Compound & Symmetry & Functional & Result \\
\hline
ScIn2S4 & Imma & r2SCAN+rVV10 & density 4.15 g/cm³; decomposition energy (negative if stable) 83 meV atom⁻¹; crystal binding energy relative to isolated atoms 4.30 eV/atom; DOS at E$_{F}$ 0.39 per eV per atom \\
BaCsO$_{6}$TaW & F$\bar{4}$3m, No. 216 & DFT-r2SCAN & density 8.95 g/cm³; decomposition energy (negative if stable) 211 meV atom⁻¹; crystal binding energy relative to isolated atoms 6.18 eV/atom; DOS at E$_{F}$ 0.19 per eV per atom \\
GaSiTe & R$\bar{3}$m, No. 166 & r2SCAN+rVV10 & density 4.69 g/cm³; decomposition energy (negative if stable) 25 meV atom⁻¹; crystal binding energy relative to isolated atoms 3.70 eV/atom \\
Rb2AgAlSb2 & Ibam & r2SCAN+rVV10 & density 4.85 g/cm³; crystal binding energy relative to isolated atoms 2.80 eV/atom \\
K2SbAsS4 & Pc & DFT-r2SCAN & density 2.85 g/cm³; decomposition energy (negative if stable) 22 meV atom⁻¹; crystal binding energy relative to isolated atoms 3.17 eV/atom \\
CoPd2Cu & P-6m2 & DFT-r2SCAN & density 10.44 g/cm³; decomposition energy (negative if stable) 101 meV atom⁻¹; crystal binding energy relative to isolated atoms 4.18 eV/atom; DOS at E$_{F}$ 0.83 per eV per atom \\
ScAl3(BO3)4 & R32 & r2SCAN+rVV10 & density 3.46 g/cm³; decomposition energy (negative if stable) 16 meV atom⁻¹; crystal binding energy relative to isolated atoms 6.82 eV/atom \\
TiNb2Mo & F-43m & DFT-r2SCAN & density 8.09 g/cm³; decomposition energy (negative if stable) 78 meV atom⁻¹; crystal binding energy relative to isolated atoms 5.79 eV/atom; DOS at E$_{F}$ 1.44 per eV per atom \\
NiTc$_{9}$ & P2$_{1}$/m, No. 11 & DFT-r2SCAN & density 11.31 g/cm³; decomposition energy (negative if stable) 9 meV atom⁻¹; DOS at E$_{F}$ 0.82 per eV per atom \\
Tl5SrTiVS8 & P2 & r2SCAN+rVV10 & density 5.76 g/cm³; decomposition energy (negative if stable) 32 meV atom⁻¹; crystal binding energy relative to isolated atoms 4.03 eV/atom \\
YMg3As3 & R-3 & DFT-r2SCAN & density 3.82 g/cm³; decomposition energy (negative if stable) 54 meV atom⁻¹; crystal binding energy relative to isolated atoms 3.58 eV/atom \\
CN$_{2}$Nb$_{2}$Sc & P$\bar{3}$m1, No. 164 & DFT-r2SCAN & density 6.75 g/cm³; decomposition energy (negative if stable) 62 meV atom⁻¹; crystal binding energy relative to isolated atoms 7.08 eV/atom; DOS at E$_{F}$ 0.25 per eV per atom \\